Simulation summary

## Ba$_{2}$IrO$_{4}$ (barium iridium oxide) [I4/mmm], (001) surface, 19.8 Å thick
DFT-PBEsol results
average DOS within approximately ±0.2 eV of the Fermi level: 0.519 states/eV per atom

## Sr-Ca-Ag compound Sr$_{2}$CaAg$_{3}$ [P$\bar{3}$m1]
PET-OMAD-S (machine-learned potential) results
ΔH$_{f}$: -0.23 eV/atom